Calculated properties

orthorhombic AgNbRb₂Se₄ (No. 70) by r²SCAN+rVV10 (remark: another defect is cheaper) -> energy of the cheapest swap of two unlike atoms 2.12 eV